Calculated properties

[r2SCAN] Cs₂K₂Na₄SeTe₃ (Pm, monoclinic): CsKNa₂Te₂–CsKNa₂Se₂ mixing energy (P21/m endmembers as reference) = 11.33 meV atom⁻¹